DFT results

- IrO2 (iridium(IV) oxide) (P42/mnm, tetragonal): rMS-RPBEl electronic density of states near the Fermi level (within about 0.4 eV) 0.463 states/eV per atom
- Sc2RhZn (Fm-3m, cubic): WC electronic density of states near the Fermi level (within about 0.2 eV) 0.629 states/eV per atom, mean Fermi speed 5.272 10⁵ m/s
- Sc2InN3 (Pmmn, orthorhombic), (010) surface, film 6.8 angstroms in thickness: HSEsol VBM depth below vacuum 4.4 eV
- CsRbAg6Te4 (C2/m): LAK (remark: doubtful: it includes the strain energy of another functional's geometry) ΔHf -0.5 eV/atom
- ZrPdSi (Pnma, orthorhombic), neutral silver at an interstitial site, 24-atom cell, μi = μi(pure element): r2SCAN E_form 6.2 eV
- Bi2Sb2STe5 (P2/m, monoclinic), two-dimensional crystal, 2L: HSE06+D3 electron affinity χ 4.4 eV
- MnPt3O8, neutral vacancy on the oxygen sublattice (next to 3 Pt) in a sheet, supercell of 36 atoms: HSE06 (remark: not the ground state) VBM depth below vacuum 8.3 eV
- LiO2 (P21/c), N substituting for O (4-fold site), 1 in 32: OFR2 (remark: doubtful: the moment doesn't fit the electron count, so bands are partly filled on this k-mesh) total spin moment per cell 1.901 μ_B, maximum site-projected spin moment 0.330 μ_B
- Cd7S5Se2 (I-4m2, tetragonal), neutral vacancy on the cadmium sublattice (site 1 of 4), 28-atom cell, μi = μi(pure element): LDA (remark: doubtful: it includes the strain energy of another functional's geometry) E_form 3.9 eV
- NbMoS4 (Pmmn, orthorhombic): LDA electronic density of states near the Fermi level (within about 0.4 eV) 0.538 states/eV per atom
- RbNaTlBi (R3m, rhombohedral), (11-20) surface, film 10.6 angstroms in thickness: rev-vdW-DF2 (remark: doubtful: it includes the strain energy of another functional's geometry) γ_surf 0.3 J m-2
- RbAgI2 (I-4m2): PBEsol volume per atom 37 Å³/atom
- KV3Sb5 (P6/mmm), Bi substituting for Sb (6-fold site), 1 in 15: HSE06 substitution energy E_sub 0.8 eV
- Ga2TeSe (Pnma, orthorhombic), two-dimensional crystal, 2L: PBEsol+D3 directionally averaged hole effective mass (harmonic mean) 1.570 m_e
- Y2ScN3 (Immm, orthorhombic), (010) surface, film 9.5 angstroms in thickness: HISS calculated min. direct gap 1.720 eV
- SrLa3Ti4O12 (Pmm2, orthorhombic), fluorine substitutional on oxygen (site 2 of 6), 1-in-24 replacement: HSE06 substitution energy E_sub 1.2 eV